DFT results

We ran r2SCAN+rVV10 on an F atom (bonded to 3 Ru of the surface; one of 3 alike) of reacted ClF3 (split into Cl (on Ru) and 3 × F (on Ru)) on uncovered (0001) face of ruthenium (θ = 0.99 nm⁻²) (remark: other products may be lower) and found that its distance from F to the nearest surface Ru atom is 2.22 Å, its distance from F to the farthest surface Ru atom bonded to it is 2.28 Å and its z coordinate relative to the highest non-hydrogen atom of the slab without adsorbate is 1.6 Å.